When RhBi₂HoO₆ (No. 146) is calculated with r2SCAN, the formation energy is -1.78 eV/atom.
We ran r²SCAN+rVV10 on Cs2LiScI6 (P-3m1) and found that its highest vibration at Γ, without the longitudinal shift is 302 cm⁻¹, its strongest Raman line between 120 and 400 cm⁻¹ is 128 cm⁻¹, its scattering efficiency of the strongest Raman line between 120 and 400 cm⁻¹ is 471.9 10⁻⁹ per cm and steradian, its scattering efficiency of all the Raman lines between 120 and 400 cm⁻¹, longitudinal ones aside is 471.9 10⁻⁹ per cm and steradian and its share of the strongest Raman line between 120 and 400 cm⁻¹ in the spectrum's area is 40 %.
We ran HSE06 on HgMgCl₃ (No. 71) and found that its calculated band gap is 2.09 eV.
When MoSc₂O₆ (No. 149) is calculated with G₀W₀@r²SCAN, before the exciton, the calculated band gap by G0W0, before the exciton is 3.65 eV.
We ran r2SCAN on CdSrS₂ (No. 166) and found that its formation energy is -1.56 eV/atom.
We ran phonons alone in r²SCAN, at 300 K on Ni₂CaGe₂ (No. 139) and found that its mean free path of electrons at 300 K in r2SCAN is 6.1 nm.
We ran r2SCAN on ThCo2B2 (I4/mmm) and found that its resistivity at 300 K is 13.1 μΩ cm.
When K₃H (No. 164) is calculated with r²SCAN+rVV10, the volume is 45.3 Å³/atom.
When GaCaN (No. 129) is calculated with optB86b-vdW, the density is 4.33 g/cm³, the energy above competing phases is -41 meV/atom and the states at Fermi level is 0.15 per eV per atom. Measurements on GaCaN (phase not stated) find a density of 4.29 g/cm³ (tetragonal).
When gold(III) bromide (No. 14) is calculated with r²SCAN+rVV10, the formation energy is -0.16 eV/atom. In the lab, it shows a formation enthalpy of -53.26 kJ/mol (298 K).
We ran isotropic Eliashberg theory in r²SCAN on GaCa (No. 63) and found that its superconducting temperature by isotropic Eliashberg theory in r2SCAN is 1.0 K.
We ran r²SCAN+rVV10 on Cs3Ni2P2 (C2/m) and found that its largest atomic moment is 0.27 μB, its magnetisation is 0.00 T, its size of the spin polarisation at Fermi level is 0.0 % and its lead of parallel spins over the best other order is -7.1 meV per magnetic atom.